Computed values

crystal & space group & measured & functional & remark & formation energy [eV/atom] \\
\hline
Sn6S5Se & C2/m & - & SevenNet-l3i5 (machine-learned potential) & - & -0.41 \\
Ni3WB4 & Cm & - & RPA@r2SCAN & - & -0.13 \\
LaCuOS & P4/nmm & - & DFT (LDA) & doubtful: it includes the strain energy of another functional's geometry & -2.30 \\
Cs2AcLaS3O & Pm & - & SCAN+rVV10 & - & -2.34 \\
TlNO3 & R3m & TlNO3 (Pnma): formation enthalpy -58.01 kcal/mol, or -0.5031 eV/atom (298 K) & optB86b-vdW & doubtful: it relaxed to a cell whose proportions differ from the given one's by over 8% & -0.69 \\
Mg4ZnS4Te & Imm2 & - & DFT-PBEsol & - & -1.14 \\
Pd3B & P6322 & - & SCAN & - & -0.29 \\
W3GeSi2 & P4/mmm & - & DFT-HSE06 & doubtful: it includes the strain energy of another functional's geometry & 0.33 \\
Cs2Al2As2S & C2/m & - & PET-OMAD-S (machine-learned potential) & - & -0.79 \\
NaPbCl3 & Pm & - & DFT-PBEsol & - & -1.42 \\
BaLaCl5 & C2/c & - & PET-MAD-S 1.6 (machine-learned potential) & - & -2.87 \\
Mn2AlSi & P4/mmm & - & DFT-r2SCAN & doubtful: the cells may be in different spin or electronic states, so their differences needn't come from the stated change & -0.19 \\
ordered Sr0.5Ba0.5TiN2 & P4mm & - & DFT (LDA) & doubtful: it includes the strain energy of another functional's geometry & -1.67 \\
Sn3Zn3Te5Se & Cm & - & SCAN & doubtful: it includes the strain energy of another functional's geometry & -0.29 \\
GaPO2S2 & P1 & - & SevenNet-0 (machine-learned potential) & - & -1.23 \\
TiVGe & P-62m & - & mBEEF & - & -0.57 \\